Computed values

We ran r2SCAN+rVV10 on Ca3Cu2O5 (Immm, no. 71) and found that its crystal elongation from the Wulff construction is 1, its ECS flatness is 1.128, its fractional area of the dominant set of symmetry-equivalent faces on the Wulff polyhedron is 33 %, its average surface energy of the equilibrium crystal shape is 1.29 J/m^2, its formation energy of a 5-nanometer particle is -2.177 eV atom⁻¹ and its sphericity (Wulff construction) is 0.90. When the (041) surface of UFeB4 (Pbam, no. 55) is calculated with r2SCAN+rVV10, the surface energy per unit area is 2.8 J/m^2. When Rb2InGe4As7 (Cm, no. 8) (ISPIN = 1) is calculated with r2SCAN, the formation energy is -0.3 eV atom⁻¹. When CaEuN2 (C2/m) is calculated with the free ion's multiplets, the effective magnetic moment of the free f ion at 300 K is 3.1 μ_B.